DFT results

Task: estimate the PET-OMat-S (machine-learned potential) result for a lutetium substitutional on magnesium (Lu_Mg) (site 2 of 2) in MgBiO₃ (magnesium bismuth oxide) (R3) (1 in 8).
Answer: substitution energy E_sub -3.26 eV

Task: estimate the DFT (LDA) result for a (101̄1)-oriented surface of Pt-Pd-In compound Pt₂PdIn₄ (R3̄m) (10.8 Å film).
Answer: E_vac − EF 4.20 eV

Q: What does PET-OMat-S (machine-learned potential) give for YAgTeS (Cmm2)?
A: The incompressibility is 49 GPa.

Task: estimate the DFT (r2SCAN) result for a tellurium substitutional on sulfur (Te_S) (next to 1 Sn and 2 Ti) in a sheet of Hf₂Ti₂SnS₁₀ (hafnium titanium tin sulfide) (1 in 30).
Answer: unit-cell edge length a 3.586 Å, b 31.20 Å, thickness excluding van der Waals radii 3.554 Å, mean dopant-site bond length (CN = 3) 2.848 Å and relative change in area per atom 0.722 %

Task: estimate the DFT (r2SCAN) result for the (101) surface of BaMgAu (P4/nmm) (7.9 Å film).
Answer: surface energy 0.65 J/m^2

Q: What does hybrid DFT (HSE06) give for a (010)-oriented surface of SrCuMnSe₃ (strontium copper manganese selenide) (P2₁/m) (3.9 Å film)?
A: The ionization potential (IP) is 5.23 eV.

Task: estimate the DFT (PBEsol) result for a (010)-oriented surface of magnesium ditelluride (Pnnm) (14.1 Å film).
Answer: ionization potential (IP) 4.75 eV

Task: estimate the DFT (PBEsol) result for a (010) film of CaO3 (about 9 Å thick, with S for the outermost O).
Answer: ionization potential (IP) 6.04 eV

Task: estimate the hybrid DFT (HSE06) result for a (101̄0)-oriented surface of Ba-Pd-Sn compound Ba₂PdSn₆ (P3̄m1) (5.9 Å film) (remark: doubtful: it includes the strain energy of another functional's geometry).
Answer: surface energy 0.38 J/m^2

Task: estimate the DFT (r2SCAN) result for a (101̄0)-oriented surface of ScGaAl₂O₆ (scandium gallium aluminum oxide) (P3̄m1) (8.2 Å film).
Answer: calculated Eg 3.02 eV

Q: What does DFT (r2SCAN) give for a (001)-oriented surface of V₂MoO₆ (vanadium molybdenum oxide) (P4₂/mnm) (12.3 Å film)?
A: The E_vac − EF is 4.29 eV.

Task: estimate the DFT (r2SCAN) result for MgZn₅S₅Te (P3m1).
Answer: unit-cell edge length a 3.928 Å and c 19.33 Å

Q: What does HISS give for Si₇C₅ (Pm)?
A: The DOS near EF (about ±0.4 eV) is 0.113 states/eV per atom.

Task: estimate the TPSS result for a neutral cadmium antisite on the indium site (Cd_In) (site 2 of 2) in CdIn₂SnO₆ (cadmium indium tin oxide) (R3) (30-atom cell).
Answer: calculated width of the largest electronic gap close to EF 1.062 eV and calculated HOMO-LUMO energy gap ΔEHL 0.000 eV

Task: estimate the DFT (r2SCAN) result for an antimony substitutional on bismuth (Sb_Bi) (9-fold site) in Ba₇Bi₃O₂ (barium bismuth oxide) (I4/mmm) (1 in 6).
Answer: substitution energy E_sub -0.31 eV

Q: What does DFT (r2SCAN) give for a neutral gold monovacancy (V_Au) in BaAuAgGe₂ (barium gold silver germanide) (I4̄m2) (25-atom cell, from the pure elements)?
A: The formation enthalpy is 1.10 eV.

Q: What does vdW-DF2 give for a (112̄0)-oriented surface of Sr-Ga compound SrGa₅ (P6/mmm) (9.1 Å film) (remark: doubtful)?
A: The DOS near EF (about ±0.2 eV) is 0.550 states/eV per atom.

Task: estimate the r2SCANh result for MnCr₂Se₄ (manganese chromium selenide) (P1̄).
Answer: calculated width of the largest electronic gap close to EF 1.138 eV, calculated HOMO-LUMO energy gap ΔEHL 1.138 eV and maximum local spin moment 4.353 Bohr magnetons

Task: estimate the HISS result for a (110)-oriented surface of Ti₂V₂GaS₈ (titanium vanadium gallium sulfide) (Imm2) (14.5 Å film) (remark: doubtful).
Answer: calculated Eg 1.11 eV

Task: estimate the DFT (LDA) result for the Nb-Pt-Cu-Ni compound NbPtCu₂Ni₂ (Imm2) (remark: doubtful: it includes the strain energy of another functional's geometry).
Answer: E_mix (ref. NbPtCu₄ and NbPtNi₄, both F4̄3m) 4.288 meV/atom

Q: What does revPBE0 give for BaFeS₂O₈ (P3̄)?
A: The calculated HOMO-LUMO energy gap ΔEHL is 4.812 eV and the maximum local spin moment is 3.638 Bohr magnetons.

Q: What does DFT (r2SCAN) give for a neutral Nb vacancy (site 1 of 3) in NbVC (P3m1) (36-atom cell)?
A: The DOS near EF (about ±0.4 eV) is 0.574 states/eV per atom.

Task: estimate the DFT (r2SCAN) result for the (010) surface of Sr2Sc2O5 (C2/m) (6.2 Å film).
Answer: calculated minimum vertical band gap 3.314 eV

Q: What does DFT (PBEsol) give for a tin substitutional on magnesium (Sn_Mg) in post-perovskite magnesium metagermanate (1 in 6)?
A: The unit-cell edge length a is 2.873 Å, the b is 9.577 Å, the c is 7.060 Å, the mean dopant-site bond length (CN = 8) is 2.386 Å and the atomic volume change ΔΩ/Ω0 is 5.855 %.